We ran r²SCAN on Li5PaS5 (C2/m) and found that its V_zz at the Pa nucleus is 13.8 ×10²¹ V/m² and its η_Q(Pa) is 0.25.
We ran r²SCAN on CaCuGa (Pnma) and found that its magnitude of the Cu quadrupole coupling constant is 15.3 MHz, its highest NQR transition frequency for Cu is 7.93 MHz, its V_zz at the Ga nucleus is 3.59 ×10²¹ V/m², its η_Q(Ga) is 0.12, its magnitude of the Ga quadrupole coupling constant is 14.8 MHz and its highest NQR transition frequency for Ga is 7.44 MHz.
We ran r2SCAN+rVV10 shifted to the HSE06 gap on C7HClKNO4 (P21/c) and found that its calculated offset of the absorption onset above the band gap is 0.06 eV, its direct absorption edge (α = 10 μm⁻¹) is 2.66 eV, its absorption coefficient at 589 nm from direct transitions is 0.00 per μm and its ideal PCE at 0.5 μm absorber thickness (direct transitions only) is 10.6 %.
When Li5Sn2 (R-3m) is calculated with r²SCAN (remark: metallic, and in good metals electrons carry most of the heat), the B/G is 1.21, the compressional wave velocity is 4.31 km s⁻¹, the shear-wave speed c_s is 2.70 km s⁻¹, the Debye-averaged speed of sound is 2.97 km s⁻¹, the θ_Debye is 338 K and the κ_ph,min is 0.79 W/(m·K).
We ran r2SCAN+rVV10 on C14H8AgN5 (C2/c) and found that its number of electrons in occupied 4d states per Ag atom is 9.8, its Ag 4d-band center vs. VBM (occupied states) is -2.05 eV, its number of electrons in occupied 2p states per C atom is 2.6, its C 2p-band center vs. VBM (occupied states) is -5.68 eV, its number of electrons in occupied 2p states per N atom is 3.5 and its N 2p-band center vs. VBM (occupied states) is -4.33 eV.
We ran r²SCAN on BaNi2Sn (R-3m) and found that its ε_1 at 633 nm is 0.31 and its imaginary part of the dielectric function at 633 nm is 14.
We ran r²SCAN on NaAmNb4O12 (I4/mmm) and found that its E above hull is 58 meV/atom, its cohesive energy per atom is 6.41 eV/atom, its crystal density is 5.68 g cm⁻³ and its formation energy with SOC is -2.906 eV/atom.
We ran r²SCAN on FeP4 (P2_1/c) and found that its m*_h (22° off [10−1]) is 0.60 m_0, its m_h* along b is 0.80 m_0 and its m*_h (∥ [101]) is 1.2 m_0.